hexagonal GaN (space group #186) (hexagonal wurtzite, compressive loading parallel to [2-1-10], cell otherwise free to deform) was studied in r2SCAN (remark: past the first instability in r2SCAN), where its energy increase ΔE over the unstrained state at 16% compressive strain equals 365.8 meV/atom, its energy increase ΔE over the unstrained state at 18% compressive strain equals 482.8 meV/atom, its energy increase ΔE over the unstrained state at 20% compressive strain equals 623.2 meV/atom, its energy increase ΔE over the unstrained state at 22% compressive strain equals 790.0 meV/atom, its energy increase ΔE over the unstrained state at 24% compressive strain equals 987.2 meV/atom and its energy increase ΔE over the unstrained state at 26% compressive strain equals 1218.0 meV/atom.